Computed values

Q: What does PBEsol+DMFT give for vanadium tin germanide (V3Sn5Ge) (space group C2)?
A: The computed band gap is 0.0 eV.

Q: What does DFT-PBEsol give for the (10-11) facet of HfMn6Sn6 intermetallic (space group P6/mmm) (film thickness 12.2 Å)?
A: The average nearest-neighbor distance is 2.647 Å, the film thickness (nucleus to nucleus) is 11.18 Å and the minimum distance between any two atoms is 2.503 Å.

Task: estimate the DFT (LDA) result for NbVMn2 intermetallic (space group P4/mmm).
Answer: electronic density of states near the Fermi level (within about 0.4 eV) 0.605 states/eV per atom

Q: What does DFT-r2SCAN give for the V_S⁰ defect in cesium zinc sulfide (Cs2Zn3S4) (space group Ibam) (relative to the pure elements, supercell of 36 atoms)?
A: The formation energy is 3.5 eV.

Q: What does DFT (LDA) give for titanium vanadium tungsten nitride (TiV2WN2) (space group Imm2) (remark: doubtful: it includes the strain energy of another functional's geometry)?
A: The formation enthalpy is -1.1 eV per atom.

Task: estimate the DFT-r2SCAN result for manganese vanadium platinum carbide (Mn4VPtC2) (space group Immm).
Answer: Debye temperature (elastic) 609.1 K

Task: estimate the HSE06+D3 result for Mg2Al2S3Te2 (space group P-3m1).
Answer: mean atomic volume 24 A^3/atom

Task: estimate the DFT-HSE06 result for the (10-10) facet of La3Pd6Zn2Al intermetallic (space group P-3m1) (film thickness 4.9 Å).
Answer: workfunction 3.9 eV